Computed values

PET-OMAD-S (machine-learned potential) gives CaSn2Bi2 (R-3m) (-2% biaxial strain in the (10-10) plane) a V/N of 30.8 A^3/atom. HSE06 hybrid DFT predicts that rhombohedral GaMnRhRu (R3m) (pressurized to 12 GPa) has a V/N of 12.9 A^3/atom. BEEF-vdW gives hexagonal CIn$_{2}$N$_{2}$O$_{2}$ (P6$_{3}$/mmc) a V/N of 13.1 A^3/atom. r2SCAN meta-GGA gives trigonal CoNiSb$_{4}$V$_{2}$ (P$\bar{3}$m1) (+1.5% biaxial strain parallel to (0001)) a V/N of 18.5 A^3/atom.